a-Ga-Zn-O (cation ratio Ga:Zn = 1:5), Zn atom (bonded to 4 O at 1.90 to 2.00 Å), melt-quench model no. 3, without defects; r2SCAN (remark: such values missed their lab check; a learned potential made the glass); nuclear quadrupole coupling constant C_Q of ⁶⁷Zn: -18.5 MHz; quadrupolar asymmetry: 0.40